First-principles data

Task: estimate the r2SCAN result for the F<sub>N</sub>–Fe<sub>Ga</sub> complex in wurtzite GaN (P6<sub>3</sub>mc, hexagonal) (in its lowest form at each charge) (remark: not checked against measurements).
Answer: relaxation volume (charge +1, Fermi level at the valence band top) 7.6 Å³, relaxation volume (charge +1, Fermi level at the conduction band bottom) 13.3 Å³, slope of the formation energy with tensile biaxial strain in the (001) plane (charge +1, Fermi level at the valence band top) -182 meV/%, slope of the formation energy with tensile strain under uniaxial stress along [100] (charge +1, Fermi level at the valence band top, minimum over orientations) -66 meV/% and slope of the formation energy with tensile strain under uniaxial stress along [100] (charge +1, Fermi level at the valence band top, maximum over orientations) -53 meV/%

Q: What does rev-vdW-DF2 with HSE06 band edges give for the point defect Li<sub>Sb</sub> in stibnite Sb<sub>2</sub>S<sub>3</sub> (Pnma, orthorhombic) (on the 4c site with 6 S neighbours at a mean 2.84 Å, with the pure elements as reservoirs) (remark: a lower state may be missing; not checked against measurements)?
A: The formation energy with Fermi level in mid gap is -1.37 eV and the most stable charge with Fermi level in mid gap is -2 e.

Task: estimate the r2SCAN result for Ir at the Σ5 (310)[001] symmetric tilt grain boundary in bcc Mo (most stable interstitial site, one solute atom per 0.78 nm²) (remark: this method missed its lab check).
Answer: segregation energy from a substitutional site in bulk Mo (negative if bound) 0.73 eV

Q: What does RPBE//r2SCAN+rVV10 give for the etch reaction FeF3(s) + 2 Hhfac(g) → FeF(hfac)2(g) + 2 HF(g) of FeF<sub>3</sub> (bulk) (R-3c) (remark: only r2SCAN+rVV10 has a lab check's verdict)?
A: The overall reaction energy per atom removed is 0.67 eV.

Task: estimate the DD-r2SCAN result for vanadium substituting for Si next to a C monovacancy in 4H-SiC (on the hexagonal site of C and the hexagonal site of Si, net spin 2 μB at charge +1 and 1 μB at charge 0) (remark: the spin is unsure; such values missed their lab check).
Answer: emission width at 0 K (hole capture at charge 0) 0.39 eV

Task: estimate the HSE06 result for the point defect Rh<sub>Ga</sub> in Ga<sub>3</sub>AlP<sub>4</sub> (P-43m, cubic) (an ordered alloy).
Answer: distance from the Rh atom to its nearest neighbour, P (charge -2) 2.31 Å and displacement of the Rh atom from the lattice site (charge -2) 0.19 Å

Task: estimate the r2SCAN+rVV10 result for the surface formed by adsorbing 8.7 HCl per nm² on hydroxylated MgO(111) with 13.1 bridging OH groups per nm² (0.92 nm² cell) (remark: a rebuilt layer, which a real surface needn't reach).
Answer: mean Bader charge (added Cl bonded to 1 Mg) -0.80 e and mean Cl-Mg bond length (added Cl bonded to 1 Mg) 2.349 Å

Task: estimate the ωB97X-D3(BJ) result for the reactant complex of the gas-phase abstraction RuF5 + GeH3 → RuF4 + GeH3F (quintet).
Answer: net spin population on the first reactant's atoms 3.06

Task: estimate the r2SCAN result for a vacant Si site near the boundary between HfO<sub>2</sub> and a Si(001) substrate (3.0 Å into the Si from interface 2, the lower (001) face of Si against HfO2, at a site bonded to 4 Si, Fermi level at the VBM of Si, against Si) (remark: one site in one model; a nearby site is lower; a lower state of another sort isn't counted; not converged with the cell's size; not checked against measurements).
Answer: formation energy (charge +1) 3.61 eV

Task: estimate the DD-r2SCAN result for the Sc<sub>Hf</sub>–Ta<sub>Hf</sub> complex in HfZrO<sub>4</sub> (Pc, monoclinic) (an ordered alloy, in its lowest form at each charge) (remark: not checked against measurements).
Answer: transition level above valence band (+1/0) 0.99 eV, pressure coefficient of the transition level's height above the valence band (+1/0) -2 meV/GPa and pressure coefficient of the transition level's depth below the conduction band (+1/0) 16 meV/GPa

Task: estimate the transition-state theory on PBEsol with r2SCAN+rVV10's prefactor result for an isolated Mo adatom at the A-type step (square microfacet) of Re(0001) (remark: the same calculation in r2SCAN+rVV10 missed its lab check on barriers).
Answer: rate per path of hopping along the step's foot (25 °C) 0.19 s⁻¹, rate per path of hopping along the step's foot (100 °C) 85 s⁻¹, rate per path of hopping along the step's foot (250 °C) 90000 s⁻¹ and rate per path of hopping along the step's foot (400 °C) 4.3e+06 s⁻¹

Task: estimate the LAK on r2SCAN geometries result for Zn<sub>2</sub>SnO<sub>4</sub> (P<sub>4122</sub>) with 12.5% of the Zn sites occupied by Ta (3.1×10²¹ cm⁻³) (periodic array of neutral dopants, site beside 6 O, at the undoped r2SCAN lattice, site symmetry 1, no spin-orbit coupling) (remark: not checked against measurements; its carriers are neither clearly free nor bound).
Answer: shift of the valence band edge on doping (aligned at the host's cores) -0.094 eV, spectral weight kept by the valence band edge 66 %, share of the valence band edge on Ta 0.6 % and spin splitting of the valence band edge (minority minus majority) 0.014 eV

Task: estimate the r2SCAN result for an O atom (neighbours Zn at 1.86 Å (which has 4 O), Zn at 1.95 Å (4 O), Zn at 1.99 Å (4 O), In at 2.45 Å (4 O); 3.61 Å from the defect) at an O vacancy with one H 2.1 Å away (charge -1; as H on metal; the missing O was bonded to 3 In; the metals nearest to the vacant site are In at 1.8 Å, In at 2.1 Å, In at 2.5 Å, In at 3.7 Å and In at 3.7 Å) in non-crystalline In–Ga–Zn oxide with [In]:[Ga]:[Zn] = 3:1:2 (remark: such values missed their lab check; a learned potential made the glass; the structure isn't a minimum in HSE06; it may ionize in a larger cell; metals trap two of the electrons, and in HSE06 such forms are almost never as stable as charge +1).
Answer: quadrupole coupling C_Q of ¹⁷O 1.69 MHz and field-gradient asymmetry η 0.68

Q: What does BEEF-vdW on rev-vdW-DF2 geometries give for an ordered monolayer of the alcohol C18H38O (R-OH → RO* + H*, R = octadecyl, H* on a surface anion) on bare w-ZnO(10-10) (remark: not checked against measurements; a small difference, which magnifies errors; at one density or more, protons moved, so the layer isn't quite the equation's product)?
A: The reaction energy per added molecule (on going from 2.98 to 3.98 per nm², negative if favourable) is -2.4 eV and the reaction energy per added molecule (on going from 3.98 to 4.47 per nm², negative if favourable) is -1.8 eV.

Task: estimate the HSE06 on r2SCAN geometries result for an H atom (of a hydroxyl; nearest O at 0.971 and 2.37 Å; its O has Ga at 1.96 Å (which has 5 O), In at 2.23 Å (6 O)) at interstitial H (charge +1; as a hydroxyl; nearest metals Ga at 2.5 Å, Ga at 2.7 Å, Ga at 2.7 Å, In at 2.7 Å and Ga at 3.3 Å) in amorphous In-Ga oxide (In:Ga = 1:2) (remark: such values missed their lab check, which had only other elements; a learned potential made the glass).
Answer: quadrupole coupling C_Q of ²H 0.282 MHz and field-gradient asymmetry η 0.06

Task: estimate the harmonic transition-state theory on rev-vdW-DF2 result for Ni(CH<sub>2</sub>CHCH<sub>2</sub>)<sub>2</sub>* → Ni(CH<sub>2</sub>CHCH<sub>2</sub>)* + CH<sub>2</sub>CHCH<sub>2</sub>* on Ni-terminated δ-Ni<sub>2</sub>Si(100) (b < a < c) (remark: this method missed its lab check on barriers).
Answer: log10 of the forward rate constant in s⁻¹ (200 °C) 9.6, log10 of the forward rate constant in s⁻¹ (300 °C) 10.2 and log10 of the forward rate constant in s⁻¹ (400 °C) 10.6

Q: What does r2SCAN on r2SCAN+rVV10 geometries give for the reaction Sr-O + H2 → Sr-H + H-O of one molecule with one Sr-O bond in a-SrTiO<sub>3</sub> (at one 2.48 Å bond picked as typical, with the attacked Sr bonded to 6 O, and the leaving O to 1 Ti and 3 Sr at angles of 99°, 110° and 149° to the bond) (remark: barely checked against measurements; a learned potential made the glass; other bonds change too; probably about 0.2 eV too low, to judge by coupled cluster on molecules; the search is unsure in glasses with a metal; reducing the cations instead may be far more favourable; the attacked bond doesn't fully break)?
A: The transition-state energy (relative to the free gas and the empty glass) is 2.02 eV and the activation barrier (from the molecule's lowest state beside the bond) is 1.38 eV.

Q: What does r2SCAN on HSE06 geometries give for C on B's site next to interstitial H in h-BN (P63/mmc) (at the measured lattice, charge +1, spin 1/2, about C3v symmetry, nucleus: N with 1 C at 1.43 Å and 2 B at 1.47 Å, 2.03 Å from the atom with the most spin, mean of 3 alike) (remark: this charge is never the stable one; in a test radical the isotropic part was over 25% off the all-electron value)?
A: The isotropic ¹⁴N hyperfine coupling a is 13.5 MHz and the axial ¹⁴N hyperfine coupling b (A∥ = a + 2b) is 8.41 MHz.

Q: What does r2SCAN+rVV10 on rescaled rev-vdW-DF2 geometries give for diffusion of subsurface O toward the Si-terminated NbSi<sub>2</sub>(10-12) surface (the most weakly bound atom of an adsorbed layer of 9.8 O atoms/nm² (10 per cell), with the others left on the surface, from its most stable site 2.15 to 4.3 Å deep to that up to 2.15 Å deep) (remark: not checked against measurements; the layer reconstructs the surface, and other reconstructions may be lower; not the effective barrier, as the route passes a lower minimum that would trap the atom)?
A: The energy of the saddle point relative to the starting site (without zero-point energy) is 0.93 eV.

Q: What does ωB97X-D3(BJ) give for gaseous LaCp2(SiH3)⁻ (doublet, anion of: bis(cyclopentadienyl)(silyl)lanthanum)?
A: The shortest La-C distance (center to ligand) is 2.771 Å, the longest La-C distance (center to ligand) is 2.834 Å, the La-Si distance is 3.044 Å, the Cp-La-Cp angle is 128 degrees and the Cp-La-Si angle is 100 degrees.

Task: estimate the rev-vdW-DF2 on r2SCAN+rVV10 geometries result for one H2 molecule in amorphous In2O3 (at one cell's lowest site, centred 2.22 Å from the nearest atom of the undisturbed glass, closest contact H to O 2.10 Å) (remark: not checked against measurements; a learned potential made the glass; for the intact gas, which may also react with the glass).
Answer: solution energy (from the free gas, negative if bound) 0.61 eV

Q: What does rev-vdW-DF2 give for the band of the Si-O stretch of OH bonded to Si (mixed with the bend of OH bonded to Si; motion of the slab's own bonds; the higher in wavenumber of 2 such; 6 modes per cell) at the reacting site before the step O-HfCl3* + Me2NNH2 → O-HfCl2(NHNMe2)* + HCl (earlier: HfCl4 binds at O-H and loses Cl as HCl) on hydroxylated α-cristobalite SiO<sub>2</sub>(101) (single silanols, 4.9 OH/nm²) (1.6 nm² cell) (remark: not checked against measurements)?
A: The infrared intensity (per cell, field normal to the surface) is 290 km/mol.

Q: What does PBEsol on HSE06 geometries give for the Si<sub>Ga</sub>–V<sub>Ga</sub> complex in zincblende GaP (charge -1, spin 1/2, about C1 symmetry, nucleus: P with 3 Ga at 2.35 Å, with the most spin)?
A: The net spin on the atom (in its Voronoi cell) is 0.442 electrons.

Q: What does PBEsol give for the band of the antisymmetric C-H stretch of CH3 bonded to N (the lower in wavenumber of 2 such; 2 modes per cell) at the reacting site after the step SiMe3(NMe2) → SiMe3* + NMe2* on Ru(0001) with a (2×2) O adlayer at quarter-monolayer coverage in hcp hollows (1.0 nm² cell) (remark: such values missed their lab check in r2SCAN+rVV10; the product may have lower forms)?
A: The harmonic wavenumber (intensity-weighted mean) is 2965 cm-1.

Q: What does r2SCAN on HSE06 geometries give for the Mg<sub>Ti</sub>–Mg<sub>Ti</sub> complex in rutile TiO<sub>2</sub> (P4<sub>2</sub>/mnm, tetragonal) (charge -1, spin 1/2, about C1 symmetry, nucleus: Ti with 6 O at 1.80 to 2.16 Å, 2.16 Å from the atom with the most spin) (remark: this charge is never the stable one)?
A: The quadrupole coupling eQVzz/h of ⁴⁷Ti is -42.6 MHz and the net spin on the atom (in its Voronoi cell) is -0.008 electrons.

Q: What does r2SCAN-D4//ωB97X-D3(BJ) give for the gas-phase dissociative electron attachment e⁻ + SeH(OSiMe3) → Se(OSiMe3) + H⁻ (remark: not checked against measurements)?
A: The thermochemical threshold energy at 0 K is 2.22 eV.

Task: estimate the ωB97X-D3(BJ) result for Ni(CH<sub>2</sub>CHCH<sub>2</sub>)<sub>2</sub> + CH<sub>3</sub>SH → Ni(CH<sub>2</sub>CHCH<sub>2</sub>)(CH<sub>3</sub>S) + CH<sub>3</sub>CHCH<sub>2</sub> (gas-phase protonolysis).
Answer: Ni-C distance (reacting bond in the first reactant) 1.97 Å, Ni-C Mayer bond order (reacting bond in the first reactant) 1.75, Hirshfeld charge on the Ni in the first reactant 0.10 e, H-S distance (reacting bond in the second reactant) 1.34 Å and H-S Mayer bond order (reacting bond in the second reactant) 0.98

Q: What does HSE06 give for the P<sub>Ge</sub>–O<sub>i</sub> complex in zincblende SiGe (an ordered alloy, charge 0, spin 1/2, about Cs symmetry, nucleus: Si with 4 Ge at 2.40 to 2.41 Å, 5.98 Å from the atom with the most spin, mean of 2 alike) (remark: this charge is never the stable one; probably depends on the cell's size; sensitive to the k-mesh)?
A: The net spin on the atom (in its Voronoi cell) is 0.019 electrons, the net s spin on the atom (in its PAW sphere) is 0.003 electrons, the net p spin on the atom (in its PAW sphere) is 0.002 electrons and the net d spin on the atom (in its PAW sphere) is 0.001 electrons.

Q: What does TASK give for Al substituting for Ga near the a-Al<sub>2</sub>O<sub>3</sub>/a-InGaZnO<sub>4</sub> interface (2.6 Å into the amorphous InGaZnO4 from interface 2) (remark: one site in one model; shallow levels aren't counted)?
A: The stable charge across the gap of amorphous InGaZnO4 is 0.00 e.

Task: estimate the r2SCAN result for N_O with added H near the a-SiO<sub>2</sub>/a-InGaZnO<sub>4</sub> interface (3.0 Å into the amorphous InGaZnO4 from interface 1) (remark: one site in one model; one charge is only metastable; the glass itself may hold the carrier; the passivant doesn't stay bonded at the defect; includes a wider rearrangement of the stack; an unsure charge correction; its depth differs with its charge; the same calculation in HSE06 missed its lab check).
Answer: transition level above valence band of amorphous InGaZnO4 (+5/+4) 2.04 eV and transition level above valence band of amorphous InGaZnO4 (+4/+3) 2.09 eV

Task: estimate the LAK with a full core hole on r2SCAN geometries result for an O atom (neighbours In at 2.14 Å (which has 6 O), In at 2.16 Å (5 O), In at 2.16 Å (6 O), In at 2.32 Å (6 O)) in amorphous indium-zinc oxide (5:1 In:Zn) (defect-free, quenched sample 1, 1 eV broadening, energy scale calibrated to ZnO's measured peak) (remark: not checked against measurements; a learned potential made the glass).
Answer: peak cross-section of the O K-edge absorption (1st of 4 peaks) 0.97 Mb, peak cross-section of the O K-edge absorption (2nd of 4 peaks) 0.66 Mb, peak cross-section of the O K-edge absorption (3rd of 4 peaks) 0.71 Mb and peak cross-section of the O K-edge absorption (4th of 4 peaks) 0.37 Mb

Q: What does LDA give for t-phase Hf<sub>0.5</sub>Zr<sub>0.5</sub>O<sub>2</sub> (P42/nmc) doped with 3.12% La (cation-site basis) and 1.56% H (anion-site basis) (stress-free, one quasi-random Zr16Hf15LaO63H cell) (remark: the same calculation in r2SCAN+rVV10 missed its lab check)?
A: The energy relative to the polar Pca21 phase is 41.1 meV per formula unit.